Relaxed structures from a DFT study of Be on Ga's site next to interstitial F in GaN (P63mc)

They can include metastable forms, forms that only their symmetry keeps from distorting, and reference structures, such as a clean host or a free molecule. Many lattices were held, and may come from another functional. Learned potentials proposed many of the starting structures, and made any amorphous part.

A supercell with the defect (1 Be, 1 F, 35 Ga and 36 N atoms), relaxed in r2SCAN:
73
Lattice="-7.9599 2.7574 5.1846 7.9599 -2.7574 5.1846 4.7759 8.2721 5.1846" pbc="T T T"
N 0.015 1.828 1.909
Ga -1.582 0.891 2.537
Ga 1.595 0.919 2.597
N -1.634 0.893 4.486
N 4.765 0.919 4.546
N -0.007 3.717 4.497
N 6.377 -1.854 4.555
N 1.556 0.95 4.567
N -3.153 3.664 4.564
N 3.184 3.655 4.57
Ga -0.085 1.873 5.019
Ga 4.78 -0.914 5.192
Ga -3.196 1.828 5.18
Ga 6.356 1.835 5.185
Ga -1.597 4.627 5.178
Ga 1.592 4.587 5.181
Ga 4.77 4.591 5.202
Ga 3.191 7.328 5.19
Ga 3.173 1.814 5.265
N -0.466 2.084 6.976
N 4.802 -0.939 7.131
N 6.401 1.845 7.126
N -3.226 1.854 7.138
N -4.79 4.608 7.134
N 1.576 4.567 7.139
N 7.964 4.599 7.147
N -1.671 4.697 7.129
N 3.19 7.319 7.133
N 0.009 7.352 7.139
N 6.354 7.351 7.143
N 3.26 1.733 7.213
F 1.016 1.794 7.248
N 4.758 4.577 7.154
Ga 7.983 0.923 7.729
Ga -1.718 0.864 7.824
Ga 4.851 0.891 7.795
Ga 3.177 3.594 7.786
Ga -3.213 3.701 7.782
Ga 6.365 3.678 7.777
Ga 9.553 3.665 7.777
Ga -0.094 3.856 7.796
Ga -4.764 6.441 7.792
Ga 1.598 6.421 7.776
Ga 4.779 6.417 7.796
Ga 7.926 6.437 7.794
Ga -1.619 6.508 7.789
Ga 0.019 9.188 7.782
Be 1.984 0.694 7.945
N 1.659 0.87 9.641
N -0.003 3.669 9.715
N 3.194 3.668 9.737
N 6.365 3.7 9.727
N 9.551 3.675 9.73
N -1.592 6.436 9.739
N 1.594 6.421 9.729
N 7.951 6.455 9.747
N -3.178 9.184 9.742
N 0.005 9.172 9.737
N 4.794 6.452 9.754
Ga 0.066 1.797 10.296
Ga 3.188 1.818 10.355
Ga 1.605 4.583 10.36
Ga 4.771 4.61 10.379
Ga 7.959 4.607 10.37
Ga 0.004 7.344 10.377
Ga 3.184 7.348 10.361
Ga 6.37 7.395 10.444
Ga -1.583 10.109 10.367
N 1.613 4.597 12.31
N 4.761 4.657 12.334
N 3.186 7.357 12.318
N 6.427 7.442 12.397
Ga 4.821 6.502 12.978

A supercell with the defect (1 Be, 1 F, 35 Ga and 36 N atoms), relaxed in HSE06:
73
Lattice="-7.9599 2.7574 5.1846 7.9599 -2.7574 5.1846 4.7759 8.2721 5.1846" pbc="T T T"
N 0.015 1.83 1.913
Ga -1.584 0.893 2.537
Ga 1.595 0.919 2.594
N 6.379 -1.851 4.549
N -1.633 0.897 4.489
N 4.765 0.919 4.547
N -0.008 3.719 4.496
N 1.556 0.95 4.567
N -3.152 3.665 4.562
N 3.183 3.655 4.571
Ga -0.083 1.876 5.009
Ga 4.781 -0.914 5.19
Ga -3.198 1.829 5.179
Ga 6.356 1.836 5.185
Ga -1.598 4.628 5.176
Ga 1.592 4.588 5.179
Ga 4.769 4.591 5.201
Ga 3.192 7.331 5.187
Ga 3.171 1.814 5.265
N -0.434 2.079 6.978
N 4.803 -0.939 7.13
N 6.4 1.844 7.126
N -3.229 1.855 7.139
N -4.79 4.609 7.135
N 1.575 4.567 7.139
N 7.963 4.598 7.147
N -1.67 4.694 7.129
N 0.009 7.349 7.14
N 3.19 7.322 7.132
N 6.353 7.351 7.144
N 3.254 1.731 7.214
N 4.757 4.577 7.154
F 0.978 1.763 7.276
Ga 7.982 0.927 7.727
Ga -1.72 0.873 7.817
Ga 4.846 0.893 7.791
Ga 3.176 3.591 7.787
Ga -3.215 3.7 7.782
Ga 6.365 3.678 7.776
Ga 9.554 3.667 7.776
Ga -0.095 3.862 7.796
Ga -4.765 6.442 7.791
Ga 1.6 6.422 7.774
Ga 4.778 6.417 7.794
Ga 7.926 6.438 7.792
Ga -1.62 6.506 7.786
Ga 0.022 9.186 7.782
Be 1.994 0.688 7.949
N 1.662 0.869 9.651
N -0.003 3.671 9.714
N 3.193 3.668 9.739
N 6.365 3.7 9.728
N 9.552 3.676 9.73
N -1.593 6.437 9.739
N 1.595 6.422 9.729
N 7.952 6.454 9.747
N -3.179 9.184 9.743
N 0.007 9.171 9.738
N 4.793 6.453 9.754
Ga 0.066 1.799 10.298
Ga 3.191 1.819 10.355
Ga 1.606 4.585 10.359
Ga 4.771 4.611 10.378
Ga 7.959 4.607 10.369
Ga 0.004 7.344 10.376
Ga 3.185 7.35 10.36
Ga 6.371 7.394 10.443
Ga -1.582 10.107 10.366
N 1.612 4.599 12.31
N 4.761 4.655 12.334
N 3.188 7.363 12.319
N 6.43 7.433 12.397
Ga 4.821 6.501 12.978

A supercell with the defect (1 Be, 1 F, 35 Ga and 36 N atoms), relaxed in PBEsol:
73
Lattice="-7.9599 2.7574 5.1846 7.9599 -2.7574 5.1846 4.7759 8.2721 5.1846" pbc="T T T"
N 0.013 1.829 1.91
Ga -1.583 0.891 2.537
Ga 1.593 0.92 2.597
N -1.637 0.893 4.485
N 4.765 0.919 4.546
N -0.009 3.718 4.496
N 6.376 -1.854 4.555
N 1.555 0.95 4.566
N -3.154 3.664 4.563
N 3.183 3.655 4.57
Ga -0.089 1.873 5.021
Ga 4.78 -0.914 5.19
Ga -3.197 1.827 5.181
Ga 6.355 1.835 5.186
Ga -1.598 4.626 5.178
Ga 1.591 4.586 5.182
Ga 4.769 4.591 5.202
Ga 3.19 7.328 5.189
Ga 3.172 1.814 5.262
N -0.452 2.082 6.978
N 4.801 -0.939 7.13
N 6.399 1.845 7.127
N -3.222 1.855 7.138
N -4.791 4.608 7.134
N 1.575 4.567 7.14
N 7.964 4.599 7.147
N -1.673 4.697 7.129
N 3.19 7.318 7.133
N 0.009 7.351 7.139
N 6.356 7.351 7.143
N 3.26 1.735 7.211
F 1.041 1.798 7.232
N 4.758 4.578 7.154
Ga 7.982 0.924 7.729
Ga -1.709 0.867 7.822
Ga 4.851 0.889 7.796
Ga 3.177 3.597 7.787
Ga -3.214 3.701 7.782
Ga 6.365 3.679 7.778
Ga 9.554 3.666 7.777
Ga -0.097 3.855 7.796
Ga -4.765 6.442 7.792
Ga 1.598 6.421 7.776
Ga 4.78 6.418 7.796
Ga 7.928 6.437 7.794
Ga -1.62 6.508 7.788
Ga 0.019 9.187 7.783
Be 1.987 0.689 7.949
N 1.657 0.87 9.643
N -0.004 3.67 9.716
N 3.193 3.668 9.738
N 6.364 3.7 9.728
N 9.55 3.675 9.73
N -1.593 6.437 9.739
N 1.594 6.422 9.729
N 7.951 6.454 9.746
N -3.179 9.185 9.742
N 0.004 9.172 9.738
N 4.793 6.452 9.754
Ga 0.064 1.798 10.297
Ga 3.187 1.818 10.356
Ga 1.604 4.583 10.36
Ga 4.77 4.61 10.379
Ga 7.959 4.606 10.371
Ga 0.004 7.344 10.378
Ga 3.184 7.347 10.362
Ga 6.37 7.394 10.443
Ga -1.584 10.109 10.368
N 1.612 4.597 12.31
N 4.76 4.656 12.334
N 3.187 7.357 12.319
N 6.427 7.437 12.396
Ga 4.82 6.5 12.978

A supercell with the defect (1 Be, 1 F, 35 Ga and 36 N atoms), relaxed in RPBE:
73
Lattice="-7.9599 2.7574 5.1846 7.9599 -2.7574 5.1846 4.7759 8.2721 5.1846" pbc="T T T"
N 0.015 1.828 1.906
Ga -1.58 0.889 2.533
Ga 1.595 0.919 2.598
N -1.637 0.889 4.483
N 4.764 0.919 4.545
N -0.007 3.719 4.495
N 6.378 -1.855 4.558
N 1.556 0.95 4.565
N -3.152 3.662 4.566
N 3.184 3.652 4.571
Ga -0.089 1.872 5.017
Ga 4.781 -0.914 5.19
Ga -3.196 1.825 5.182
Ga 6.355 1.834 5.185
Ga -1.596 4.627 5.179
Ga 1.592 4.585 5.182
Ga 4.77 4.59 5.203
Ga 3.191 7.326 5.19
Ga 3.171 1.812 5.266
N -0.478 2.089 6.975
N 4.802 -0.94 7.13
N 6.4 1.845 7.126
N -3.226 1.855 7.139
N -4.792 4.609 7.131
N 1.576 4.568 7.14
N 7.965 4.598 7.149
N -1.677 4.704 7.13
N 3.191 7.315 7.134
N 0.01 7.353 7.14
N 6.354 7.352 7.141
N 3.256 1.725 7.217
F 1.032 1.804 7.233
N 4.756 4.576 7.155
Ga 7.984 0.922 7.726
Ga -1.716 0.862 7.827
Ga 4.855 0.886 7.798
Ga 3.175 3.592 7.787
Ga -3.215 3.701 7.781
Ga 6.365 3.678 7.778
Ga 9.554 3.664 7.777
Ga -0.099 3.861 7.798
Ga -4.763 6.442 7.793
Ga 1.598 6.421 7.776
Ga 4.781 6.415 7.797
Ga 7.925 6.437 7.796
Ga -1.62 6.514 7.79
Ga 0.018 9.191 7.782
Be 1.99 0.694 7.947
N 1.659 0.87 9.629
N -0.004 3.667 9.717
N 3.194 3.667 9.738
N 6.365 3.7 9.728
N 9.55 3.674 9.731
N -1.592 6.436 9.741
N 1.594 6.42 9.73
N 7.95 6.456 9.748
N -3.178 9.183 9.742
N 0.004 9.171 9.738
N 4.796 6.453 9.755
Ga 0.07 1.796 10.292
Ga 3.187 1.817 10.353
Ga 1.604 4.582 10.359
Ga 4.771 4.61 10.38
Ga 7.959 4.607 10.37
Ga 0.004 7.343 10.379
Ga 3.185 7.346 10.361
Ga 6.371 7.397 10.447
Ga -1.583 10.111 10.366
N 1.614 4.596 12.31
N 4.759 4.662 12.335
N 3.188 7.356 12.318
N 6.427 7.453 12.4
Ga 4.824 6.507 12.978
